crystal & symmetry & case & theory & result \\
\hline
Sn$_6$Co$_4$Ca & No. 121 & - & PBEsol & electronic density of states near the Fermi level (within about 0.4 eV) 0.490 states/eV per atom; polycrystalline shear modulus in the Voigt-Reuss-Hill approximation 62.66 GPa; Hill Young's modulus E$_H$ 158.0 GPa; elastic stiffness coefficient c$_{11}$ 205.9 GPa; elastic stiffness coefficient c$_{12}$ 43.34 GPa; elastic stiffness coefficient c$_{13}$ 71.98 GPa \\
VAu & P21/m & (010) surface, 4.1 Å film & HSEsol+SOC & theoretical E$_{gap}$ 0.00 eV \\